| Formula | Space group | System | Functional | Result |
|---|---|---|---|---|
| CoNiSi4 | R-3m | neutral Si-on-Co antisite, 24-atom cell | LDA | DOS within ~0.4 eV of E_F 0.257 states/eV per atom |
| Mg2GeSiN4 | Pc | neutral Mg vacancy (site 2 of 2), 32-atom cell | PBE | average nearest-neighbor outward relaxation at the defect site 0.225 Å; maximum host-atom displacement Δr_max 0.334 Å |